With DFT (r2SCAN), we obtain for monoclinic Ti2Pd5 [C2/c] a formation energy from the elements of -0.57 eV/atom.
Calculations on tetragonal Ti3Mo2Ni [P4/mmm] with DFT-LDA (remark: doubtful: it includes the strain energy of another functional's geometry) yield a formation energy from the elements of -0.20 eV/atom.
With PET-OMAD-S (machine-learned potential), we obtain for Pd6AgZn2 [Fmmm] a formation energy from the elements of -0.29 eV/atom.
Calculations on orthorhombic La2AgCu [Pmc21] with DFT (r2SCAN) yield a formation energy from the elements of -0.21 eV/atom.
Calculations on monoclinic La3Ni4Ga2 [C2/m] with PET-OMat-S (machine-learned potential) yield a formation energy from the elements of -0.50 eV/atom.
With PET-OMat-S (machine-learned potential), we obtain for orthorhombic VCoAs [Pnma] a formation energy from the elements of -0.42 eV/atom.
With BEEF-vdW, we obtain for trigonal RaCd2P2 [P-3m1] (remark: doubtful: it includes the strain energy of another functional's geometry) a formation energy from the elements of -0.53 eV/atom.
Calculations on tetragonal Co2AlSi [P4/mmm] with DFT (r2SCAN) yield a formation energy from the elements of -0.48 eV/atom.
Calculations on GaAlBAs3 [Imm2] with PET-OMAD-S (machine-learned potential) yield a formation energy from the elements of -0.09 eV/atom.
With DFT (r2SCAN), we obtain for BaNiGe [P4/nmm] a formation energy from the elements of -0.51 eV/atom.
Calculations on rhombohedral ScVO3 [R3c] with DFT (PBEsol) yield a formation energy from the elements of -2.97 eV/atom.
Calculations on monoclinic LaY4As5 [C2/m] with DFT (r2SCAN) yield a formation energy from the elements of -1.83 eV/atom.
With DFT-LDA, we obtain for orthorhombic Ti3Ga [Pmmn] (remark: doubtful: it includes the strain energy of another functional's geometry) a formation energy from the elements of -0.33 eV/atom.
With PET-OMat-S (machine-learned potential), we obtain for tetragonal V2MoAl [P42/mmc] a formation energy from the elements of -0.18 eV/atom.
With r²SCAN+SOC, we obtain for VPt12Pd3 [P4/mmm] a formation energy from the elements of -0.16 eV/atom.
With SevenNet-0 (machine-learned potential), we obtain for Pb2Sn4CdHgTe8 [Fmmm] a formation energy from the elements of -0.32 eV/atom.
Calculations on orthorhombic TiPtGe2 [Pmc21] with r²SCAN+rVV10 (remark: doubtful: it includes the strain energy of another functional's geometry) yield a formation energy from the elements of -0.48 eV/atom.
With DFT-LDA, we obtain for tetragonal CaRhSb2 [P4/nmm] (remark: doubtful: it includes the strain energy of another functional's geometry) a formation energy from the elements of -0.69 eV/atom.
Calculations on orthorhombic Au8In2SnPbSb4 [Cmmm] with WC (remark: doubtful: it includes the strain energy of another functional's geometry) yield a formation energy from the elements of 0.04 eV/atom.
With r²SCAN-L, we obtain for orthorhombic Ti4FeNi [Cmmm] (remark: doubtful: it includes the strain energy of another functional's geometry) a formation energy from the elements of -0.23 eV/atom.
Calculations on ScInSnF6 [P3] with rVV10 yield a formation energy from the elements of -2.98 eV/atom.
Calculations on monoclinic SrCaAg [C2/m] with DFT (r2SCAN) yield a formation energy from the elements of -0.21 eV/atom.
With DFT (r2SCAN), we obtain for a nanosheet of trigonal Fe2Ga2S5 [P-3m1] (1-layer) (remark: not the ground state; doubtful: it includes the strain energy of another functional's geometry) a formation energy from the elements of -0.65 eV/atom.
Calculations on monoclinic Ni2AlP [P21/c] with DFT-LDA (remark: doubtful: it includes the strain energy of another functional's geometry) yield a formation energy from the elements of -0.61 eV/atom.
Calculations on hexagonal TeAsCl [P63mc] with rVV10 yield a formation energy from the elements of -0.44 eV/atom.
With DFT (PBEsol), we obtain for hexagonal BaMn2Al9 [P6/mmm] a formation energy from the elements of -0.23 eV/atom.
With r²SCAN+SOC, we obtain for orthorhombic CdHgSeTe [Pmc21] (remark: doubtful: it includes the strain energy of another functional's geometry) a formation energy from the elements of -0.44 eV/atom.
With PET-OMAD-S (machine-learned potential), we obtain for monoclinic Sr2ZnNP [P21/m] a formation energy from the elements of -0.86 eV/atom.
Calculations on orthorhombic Ca6Zn5Sn [Immm] with hybrid DFT (HSE06) yield a formation energy from the elements of -0.29 eV/atom.
Calculations on Zr3NbBi [C2/m] with hybrid DFT (HSE06) (remark: doubtful: it includes the strain energy of another functional's geometry) yield a formation energy from the elements of -0.19 eV/atom.
Calculations on orthorhombic Rb3Li2I5 [Immm] with DFT (r2SCAN) yield a formation energy from the elements of -1.69 eV/atom.
Calculations on Ba6Mg2In [Fmmm] with hybrid DFT (HSE06) (remark: doubtful: it includes the strain energy of another functional's geometry) yield a formation energy from the elements of -0.16 eV/atom.